the β-(AlₓGa₁₋ₓ)₂O₃ (x = 0.125)/β-AlInₓGa₁₋ₓO₃ (x = 0.5) heterojunction on β-Al₀.₂₅Ga₁.₇₅O₃(010) was studied in a dielectric-dependent hybrid with spin–orbit coupling, where its conduction band offset (β-AlIn₀.₅Ga₀.₅O₃ relative to β-Al₀.₂₅Ga₁.₇₅O₃) equals -0.236 eV, its calculated bandgap of β-Al₀.₂₅Ga₁.₇₅O₃ equals 5.31 eV and its calculated bandgap of β-AlIn₀.₅Ga₀.₅O₃ equals 5.16 eV. the Zn₀.₆₂₅Cd₀.₃₇₅S₀.₅₆₂₅Se₀.₄₃₇₅/In₀.₁₈₇₅Al₀.₄₃₇₅Ga₀.₃₇₅As₀.₆₈₇₅P₀.₃₁₂₅ heterojunction on GaAs(110) was studied in HSE06 with spin–orbit coupling (remark: this method failed a lab check: barrier for electrons), where its conduction band offset (In₀.₁₈₇₅Al₀.₄₃₇₅Ga₀.₃₇₅As₀.₆₈₇₅P₀.₃₁₂₅ relative to Zn₀.₆₂₅Cd₀.₃₇₅S₀.₅₆₂₅Se₀.₄₃₇₅) equals 0.642 eV. Within HSE06 with spin–orbit coupling, the InₓGa₁₋ₓAs (x = 0.3125)/Al₀.₅Ga₀.₅As₀.₇₅Sb₀.₂₅ heterojunction on GaAs(001) is found to have a conduction band offset (Al₀.₅Ga₀.₅As₀.₇₅Sb₀.₂₅ relative to In₀.₃₁₂₅Ga₀.₆₈₇₅As) of 0.590 eV, a valence band offset (In₀.₃₁₂₅Ga₀.₆₈₇₅As relative to Al₀.₅Ga₀.₅As₀.₇₅Sb₀.₂₅) of -0.0238 eV, a calculated bandgap of In₀.₃₁₂₅Ga₀.₆₈₇₅As of 0.878 eV and a calculated bandgap of Al₀.₅Ga₀.₅As₀.₇₅Sb₀.₂₅ of 1.44 eV. In0.875Ga0.125As/In0.5Al0.5As on InP(001) was studied in HSE06 with spin–orbit coupling, where its conduction band offset (In₀.₅Al₀.₅As relative to In₀.₈₇₅Ga₀.₁₂₅As) equals 0.678 eV, its valence band offset (In₀.₈₇₅Ga₀.₁₂₅As relative to In₀.₅Al₀.₅As) equals 0.382 eV, its calculated bandgap of In₀.₈₇₅Ga₀.₁₂₅As equals 0.369 eV and its calculated bandgap of In₀.₅Al₀.₅As equals 1.43 eV. Within HSE06 with spin–orbit coupling, the ZnₓCd₁₋ₓSe (x = 0.375)/ZnₓCd₁₋ₓSe (x = 0.1875) heterojunction on InP(001) is found to have a conduction band offset (Zn₀.₁₈₇₅Cd₀.₈₁₂₅Se relative to Zn₀.₃₇₅Cd₀.₆₂₅Se) of -0.139 eV, a valence band offset (Zn₀.₃₇₅Cd₀.₆₂₅Se relative to Zn₀.₁₈₇₅Cd₀.₈₁₂₅Se) of -0.0213 eV, a calculated bandgap of Zn₀.₃₇₅Cd₀.₆₂₅Se of 1.62 eV and a calculated bandgap of Zn₀.₁₈₇₅Cd₀.₈₁₂₅Se of 1.46 eV. Within HSE06 with spin–orbit coupling, the AlₓGa₁₋ₓP (x = 0.8125)/GaP heterojunction on Al₀.₆₈₇₅Ga₀.₃₁₂₅P(110) is found to have a conduction band offset (GaP relative to Al₀.₈₁₂₅Ga₀.₁₈₇₅P) of 0.463 eV, a valence band offset (Al₀.₈₁₂₅Ga₀.₁₈₇₅P relative to GaP) of -0.493 eV, a calculated bandgap of Al₀.₈₁₂₅Ga₀.₁₈₇₅P of 2.24 eV and a calculated bandgap of GaP of 2.21 eV. the ZnTe/MgS₀.₁₂₅Se₀.₄₃₇₅Te₀.₄₃₇₅ heterojunction on ZnTe(001) was studied in HSE06 with spin–orbit coupling, where its conduction band offset (MgS₀.₁₂₅Se₀.₄₃₇₅Te₀.₄₃₇₅ relative to ZnTe) equals -0.137 eV, its valence band offset (ZnTe relative to MgS₀.₁₂₅Se₀.₄₃₇₅Te₀.₄₃₇₅) equals 1.01 eV, its calculated bandgap of ZnTe equals 1.99 eV and its calculated bandgap of MgS₀.₁₂₅Se₀.₄₃₇₅Te₀.₄₃₇₅ equals 2.86 eV. Within HSE06 with spin–orbit coupling, the InₓGa₁₋ₓAs (x = 0.5625)/In₀.₇₅Al₀.₂₅As₀.₈₇₅P₀.₁₂₅ heterojunction on InAs(001) is found to have a conduction band offset (In₀.₇₅Al₀.₂₅As₀.₈₇₅P₀.₁₂₅ relative to In₀.₅₆₂₅Ga₀.₄₃₇₅As) of 0.309 eV, a valence band offset (In₀.₅₆₂₅Ga₀.₄₃₇₅As relative to In₀.₇₅Al₀.₂₅As₀.₈₇₅P₀.₁₂₅) of 0.238 eV, a calculated bandgap of In₀.₅₆₂₅Ga₀.₄₃₇₅As of 0.208 eV and a calculated bandgap of In₀.₇₅Al₀.₂₅As₀.₈₇₅P₀.₁₂₅ of 0.755 eV. Within HSE06 with spin–orbit coupling, GaAs0.6875Sb0.3125/Al0.5625Ga0.4375As0.6875Sb0.3125 on GaAs(001) is found to have a conduction band offset (Al₀.₅₆₂₅Ga₀.₄₃₇₅As₀.₆₈₇₅Sb₀.₃₁₂₅ relative to GaAs₀.₆₈₇₅Sb₀.₃₁₂₅) of 0.186 eV, a valence band offset (GaAs₀.₆₈₇₅Sb₀.₃₁₂₅ relative to Al₀.₅₆₂₅Ga₀.₄₃₇₅As₀.₆₈₇₅Sb₀.₃₁₂₅) of 0.256 eV, a calculated bandgap of GaAs₀.₆₈₇₅Sb₀.₃₁₂₅ of 0.909 eV and a calculated bandgap of Al₀.₅₆₂₅Ga₀.₄₃₇₅As₀.₆₈₇₅Sb₀.₃₁₂₅ of 1.35 eV. Within a dielectric-dependent hybrid with spin–orbit coupling, the SrₓCa₁₋ₓZrO₃ (x = 0.5)/PbTiO₃ heterojunction on KTaO₃(001) (remark: this method failed a lab check: barrier for electrons) is found to have a conduction band offset (PbTiO₃ relative to Sr₀.₅Ca₀.₅ZrO₃) of -1.98 eV. the AlAs₁₋ₓPₓ (x = 0.875)/In₀.₃₁₂₅Al₀.₆₈₇₅As₀.₈₁₂₅P₀.₁₈₇₅ heterojunction on GaAs(001) was studied in HSE06 with spin–orbit coupling, where its conduction band offset (In₀.₃₁₂₅Al₀.₆₈₇₅As₀.₈₁₂₅P₀.₁₈₇₅ relative to AlAs₀.₁₂₅P₀.₈₇₅) equals 0.445 eV, its valence band offset (AlAs₀.₁₂₅P₀.₈₇₅ relative to In₀.₃₁₂₅Al₀.₆₈₇₅As₀.₈₁₂₅P₀.₁₈₇₅) equals -0.493 eV, its calculated bandgap of AlAs₀.₁₂₅P₀.₈₇₅ equals 1.86 eV and its calculated bandgap of In₀.₃₁₂₅Al₀.₆₈₇₅As₀.₈₁₂₅P₀.₁₈₇₅ equals 1.82 eV. In0.3125Ga0.6875As/AlAs on In0.3125Ga0.6875As(001) was studied in HSE06 with spin–orbit coupling, where its conduction band offset (AlAs relative to In₀.₃₁₂₅Ga₀.₆₈₇₅As) equals 0.510 eV, its valence band offset (In₀.₃₁₂₅Ga₀.₆₈₇₅As relative to AlAs) equals 0.494 eV, its calculated bandgap of In₀.₃₁₂₅Ga₀.₆₈₇₅As equals 0.793 eV and its calculated bandgap of AlAs equals 1.80 eV. the GaAs₁₋ₓSbₓ (x = 0.125)/MgS heterojunction on GaAs(110) was studied in HSE06 with spin–orbit coupling (remark: this method failed a lab check: barrier for electrons), where its conduction band offset (MgS relative to GaAs₀.₈₇₅Sb₀.₁₂₅) equals 0.550 eV. the Ge/Si₁₋ₓGeₓ (x = 0.3125) heterojunction on Si₀.₃₁₂₅Ge₀.₆₈₇₅(001) was studied in HSE06 with spin–orbit coupling, where its conduction band offset (Si₀.₆₈₇₅Ge₀.₃₁₂₅ relative to Ge) equals -0.463 eV, its valence band offset (Ge relative to Si₀.₆₈₇₅Ge₀.₃₁₂₅) equals 0.537 eV, its calculated bandgap of Ge equals 0.699 eV and its calculated bandgap of Si₀.₆₈₇₅Ge₀.₃₁₂₅ equals 0.773 eV. Within HSE06 with spin–orbit coupling, the ZnS₁₋ₓTeₓ (x = 0.5625)/AlAs₁₋ₓSbₓ (x = 0.375) heterojunction on AlAs₀.₆₂₅Sb₀.₃₇₅(110) (remark: this method failed a lab check: barrier for electrons) is found to have a conduction band offset (AlAs₀.₆₂₅Sb₀.₃₇₅ relative to ZnS₀.₄₃₇₅Te₀.₅₆₂₅) of 0.134 eV. the Ge/Zn₀.₅Cd₀.₅S₀.₅Se₀.₅ heterojunction on GaAs(110) was studied in HSE06 with spin–orbit coupling (remark: this method failed a lab check: barrier for electrons), where its conduction band offset (Zn₀.₅Cd₀.₅S₀.₅Se₀.₅ relative to Ge) equals -0.245 eV.